Calculated properties

Formula, System, Method, Remark, ²⁵Mg Fermi contact term a_iso [MHz], Anisotropic ²⁵Mg hyperfine coupling constant b (A∥ = a + 2b) [MHz]
rock-salt MgO, "complex formed by a Sc substitutional on Mg and an interstitial H atom, charge +1, spin 1/2, about C3v symmetry, nucleus: Mg with 6 O at 2.06 to 2.14 Å, 3.62 Å from the atom with the most spin, mean of 6 alike", HSE06, this charge is never the stable one; the isotropic part lacks core polarization, -0.73, -0.14